{"compound": "Mg1 Rh2 Sn1", "space_group": "Fm-3m, No. 225", "method": "DFT (r2SCAN)", "ρ [g/cc]": 9.34, "cohesive energy of the solid [eV atom⁻¹]": 4.63, "total density of states (TDOS) at EF [per eV per atom]": 0.40}
{"compound": "indium(I) bromide", "space_group": "Cmcm, No. 63", "method": "DFT (r2SCAN)", "ρ [g/cc]": 4.97, "E_hull (compound itself excluded from the hull) [meV atom⁻¹]": -25, "cohesive energy of the solid [eV atom⁻¹]": 2.63, "experimental value": "density 4.98 g/cm³"}
{"compound": "Lu2 Pt2 Y1", "space_group": "P3m1, No. 156", "method": "DFT (r2SCAN)", "ρ [g/cc]": 11.73, "E_hull (compound itself excluded from the hull) [meV atom⁻¹]": 32, "cohesive energy of the solid [eV atom⁻¹]": 5.99, "total density of states (TDOS) at EF [per eV per atom]": 0.39}
{"compound": "12R-Cs2NaFeF6", "method": "DFT (r2SCAN)", "ρ [g/cc]": 4.44, "E_hull (compound itself excluded from the hull) [meV atom⁻¹]": -34, "cohesive energy of the solid [eV atom⁻¹]": 4.18}